Calculated properties

* bixbyite In2O3 [Ia-3], Zn on In's site next to interstitial F, charge -1, spin 1/2, on the In site with 6 O at a mean 2.18 Å, about C1 symmetry, nucleus: In with 6 O at 2.15 to 2.24 Å, 4.51 Å from the atom with the most spin: hybrid DFT (HSE06) C_Q(¹¹⁵In) -115 MHz, electric field gradient asymmetry parameter 0.60, atomic spin population (Voronoi partitioning) 0.000 electrons, site-projected net spin of s character (PAW sphere) -0.001 electrons, d-orbital spin population in the atom's PAW sphere 0.001 electrons